Simulation summary

- O vacancy near the amorphous La2O3/amorphous SiO2 interface, 1.8 Å from interface 1 on the amorphous La2O3 side: TASK (remark: one site in one model; the glass itself may hold the carrier; the defect moves or rebonds away from this site; a lower structure may be missing; the same calculation in HSE06 missed its lab check) thermodynamic charge-state transition energy (+2/0) measured from the valence band top of amorphous La2O3 4.22 eV